Computed values

Calculations on Zn diffusion via vacancies in ecandrewsite (TiZnO3) (ion charge: 2, path: the easiest that leads in all three directions) with r2SCAN on a learned potential's paths yield a 3D migration barrier of 0.77 eV.
Calculations on the (10-1) surface plane of Bi2PdSe4O12 [P21/c, #14] (a half-occupied layer of Se2O4 termination above O, Bi, O, SeO, PdO2, SeO, O, Bi, O, Se2O4 and O, from the bulk band edges) with HSE06 yield an ionisation energy of 7.07 eV.
With r2SCAN+rVV10, we obtain for the (001) surface plane of C9H4MnN2O4 [P21/c, #14] (H (out of CH2) termination above N (out of NH), C, H (out of NH), C, N, CH (out of CH2) and C) an isotropic surface stress f (tensile positive) of -0.1 N/m.
With HSE06, we obtain for a disordered solid solution of Y0.375Bi0.625VO4 [I41/amd, #141] a gap from the valence-band maximum to the Γ-point conduction-band edge of 4.22 eV and a separation between the VBM and the conduction-band edge close to wave vector (0, 0, 0.19) of 4.31 eV.
With r2SCAN with HSE06 band edges, we obtain for an As_i center in HoAsO4 [I41/amd, #141] a no. of unpaired e⁻ (charge +5) of 0.00, a no. of unpaired e⁻ (charge +3) of 0.00, a no. of unpaired e⁻ (charge +1) of 0.00, a no. of unpaired e⁻ (charge 0) of 1 and a no. of unpaired e⁻ (charge -1) of 0.00.
Calculations on an isolated Mg solute atom in Pd5Mn3 [Cmmm, #65] with r2SCAN (remark: it replaces Mn) yield an enthalpy of solution at saturation of 0.07 eV and a ΔV of 1.5 Å³ per solute atom.
With r2SCAN+rVV10, we obtain for a disordered solid solution of InAlAs (In content 75.6%) [F-43m, #216] a formation energy from the elements of -0.41 eV per atom.
With r2SCAN, we obtain for a neutral Ti vacancy in Ti2Ge3Si [C2221] (site 4b at 0 0.25 0.25, Ti-rich) an unrelaxed formation energy E_f of 3.66 eV and a change in net magnetisation of 0.0 μB.